According to PET-OMat-S (machine-learned potential), the Sc3CoIn (10-10) surface in #194 (11.8 Å film) has a surface energy of 0.79 J/m².
According to r2SCAN+rVV10, Re_Ti in 1T-titanium(IV) selenide (25% Re) has a density of states within about 0.4 eV of the Fermi level of 0.521 states/eV per atom.
According to TASK, a (110) film of Ti3Te4 (about 7 Å thick, with S for the outermost Te) has a calculated band gap of 0.00 eV.
At the r2SCAN level, Ni7PdCu4Sn4 in #47 shows a density of 9.734 g/cm³, a mean distance to the nearest neighbour of 2.606 Å, a lattice constant a of 3.689 Å, a lattice constant b of 7.528 Å, a lattice constant c of 7.657 Å and a mean distance from Pd to its 12 nearest neighbours of 2.703 Å.
According to r2SCAN, the (010) surface of Zr2Ti2C3 in C2/m (6.5 Å film) has a mean distance to the nearest neighbour of 2.100 Å, a distance between the film's outermost nuclei of 4.738 Å and a shortest distance between two atoms of 1.987 Å.
At the HSE06 level, In_Zn (6-fold site) in Ca3PtZn8 in #166 (1 in 32) shows a substitution energy of 0.11 eV.
At the PBEsol level, BaSrAg2Sb2Se6 in #6 (remark: doubtful) shows a hole mass (harmonic mean over directions) of 0.810 m_e.
According to PBEsol, HfMoSi in #189 has a calculated band gap of 0.00 eV.
According to PBEsol, the (11-20) surface of Au2Sb in P63/mmc (10.4 Å film) has a calculated band gap of 0.00 eV.
At the HISS+SOC level, the SrMgHfPt2 (100) surface in #119 (8.7 Å film) shows a calculated band gap of 0.00 eV.
According to LDA, Ga4SeS3 in #8 has a calculated band gap of 1.19 eV.
According to PBEsol, the (100) surface of CaZnP in C2/m (9.6 Å film) has a surface energy of 1.05 J/m².
According to rev-vdW-DF2, a neutral Pt vacancy (11-fold site) in Pt5SnP in P4/mmm (28-atom cell) has a density of states within about 0.4 eV of the Fermi level of 0.373 states/eV per atom.
According to PET-OMat-S+D3(BJ) (machine-learned potential), ZrSHBr in #160 has a shear modulus (Hill average) of 25.82 GPa, a Young's modulus (Hill average) of 64.89 GPa, an elastic constant C11 of 164.2 GPa, an elastic constant C12 of 46.71 GPa, an elastic constant C13 of 6.45 GPa and an elastic constant C33 of 44.93 GPa.
At the r2SCAN+SOC level, the Ti3Mo2 (0001) surface in #166 (4.6 Å film) shows a density of states within about 0.2 eV of the Fermi level of 1.470 states/eV per atom.
According to TASK, wurtzite beryllium selenide in #186 has a median energy of the optical transitions of 8.190 eV.
According to HSE06, Hf substituting for Ga in chalcopyrite CuGaTe2 in I-42d (1 in 8) has a calculated widest gap near the Fermi level of 0.734 eV, a calculated gap between filled and empty levels of 0.495 eV, a net spin moment of the cell of 1 μB and a largest spin moment on one atom of 0.521 μB. Experimentally, undoped CuGaTe2 (chalcopyrite, I-42d) has a band gap of 1.23 eV.
According to r2SCAN+SOC, La4AuZn2Al in #12 has a density of states within about 0.4 eV of the Fermi level of 0.816 states/eV per atom.
At the PBEsol level, Mg_Sn^0 (site 1 of 2) in MgPb3Sn2Se6 in #156 (36-atom cell) shows a calculated widest gap near the Fermi level of 0.298 eV and a calculated gap between filled and empty levels of 0.298 eV.
At the HSE06 level, CuCNSe in #160 shows a hole mass (harmonic mean over directions) of 0.534 m_e.
According to DD-r2SCANH, Te_Se (site 3 of 3) in Sr4SSe3 in #13 (1 in 12) has a calculated widest gap near the Fermi level of 3.807 eV and a calculated gap between filled and empty levels of 3.807 eV.
At the WC level, Hf_Nb in NbMo in #221 (12.5% Hf) shows a density of states within about 0.4 eV of the Fermi level of 0.819 states/eV per atom.
According to LDA, a sheet of ScBi2SbSe6 in Cm (2 layers) has a hole mass (harmonic mean over directions) of 0.763 m_e.
At the N12-SX level, YPtAg2 in #139 shows a density of states within about 0.4 eV of the Fermi level of 0.242 states/eV per atom.